DFT results

We ran r2SCAN on tetragonal CeCdSn₂ in No. 123 and found that its mean Bader charge on cerium atoms is 1.27 e, its mean Bader charge on cadmium atoms is -0.15 e and its mean Bader charge on tin atoms is -0.56 e.
When AgAu3In in P21/m is calculated with r2SCAN, the number of electrons in occupied 4d states per Ag atom is 9.8, the DOS-weighted average of E − EF over occupied Ag 4d states is -4.78 eV, the number of electrons in occupied 5d states per Au atom is 9.7, the DOS-weighted average of E − EF over occupied Au 5d states is -4.58 eV, the number of electrons in occupied 5s states per In atom is 1.3 and the DOS-weighted average of E − EF over occupied In 5s states is -6.20 eV.
When tetragonal Ba₃Lu₂O₆ in No. 139 is calculated with r²SCAN + SOC, the valence-band spin-splitting energy is 0.00 meV, the linear-in-k valence-band spin-splitting parameter is 0.00 eV Å, the CB spin splitting is 0.00 meV and the linear spin-splitting coefficient of the conduction band is 0.00 eV Å.
We ran r²SCAN+U on MnPt3O6 in Cmmm and found that its energy offset ΔE to the next same-spin valence band is 0.46 eV.
When tetragonal Rb₂NpF₈ in No. 139 is calculated with r2SCAN, the Np-site μ_spin magnitude (incl. SOC) is 0.84 μ_B and the total spin magnetic moment with spin-orbit coupling is 0.90 μB per formula unit.
We ran r2SCAN on Pt5ZnAl2 in Cmmm and found that its Pt–Zn nearest-neighbor distance is 2.55 angstrom and its Pt–Al nearest-neighbor distance is 2.66 angstrom.
We ran r2SCAN on monoclinic Pb₃(IO₃)₂Cl₄ in No. 15 and found that its r2SCAN-calculated gap in the absence of spin-orbit effects is 3.69 eV.
We ran r²SCAN+rVV10 on tetragonal Ba₂Pd₄Bi₃Sb in No. 115 and found that its N_5d(EF) of Ba in states/(eV·Ba atom) is 0.48, its N_4d(EF) of Pd in states/(eV·Pd atom) is 0.32, its N_6s(EF) of Bi in states/(eV·Bi atom) is 0.029, its N_6p(EF) of Bi in states/(eV·Bi atom) is 0.64, its N_5s(EF) of Sb in states/(eV·Sb atom) is 0.085 and its N_5p(EF) of Sb in states/(eV·Sb atom) is 0.35.
We ran r2SCAN on orthorhombic CaAg₅In₇ in No. 44 and found that its main component Vzz of the EFG tensor at Ca is 0.14 ×10²¹ V/m², its (Vxx − Vyy)/Vzz at the Ca site is 0.99, its magnitude of e²qQ/h at the Ca site is 0.136 MHz and its frequency of the uppermost Ca NQR line is 0.026 MHz.
We ran r2SCAN on tetragonal ScPtGa₅ in No. 123 and found that its main component Vzz of the EFG tensor at Sc is -0.54 ×10²¹ V/m², its (Vxx − Vyy)/Vzz at the Sc site is 0.00, its magnitude of e²qQ/h at the Sc site is 2.85 MHz and its frequency of the uppermost Sc NQR line is 0.611 MHz.
We ran r2SCAN on hexagonal SrPtGe in No. 187 and found that its main component Vzz of the EFG tensor at Sr is -4.45 ×10²¹ V/m², its (Vxx − Vyy)/Vzz at the Sr site is 0.00, its magnitude of e²qQ/h at the Sr site is 32.8 MHz, its frequency of the uppermost Sr NQR line is 5.47 MHz, its main component Vzz of the EFG tensor at Ge is 7.15 ×10²¹ V/m² and its (Vxx − Vyy)/Vzz at the Ge site is 0.00.
We ran r2SCAN on hexagonal CaRuO₃ in No. 182 and found that its DOS(EF) is 0.28 per eV per atom.